Simulation summary

MN12-SX run on GaBP2 in P-4m2, no. 115 finished: calculated smallest direct gap = 1.478 eV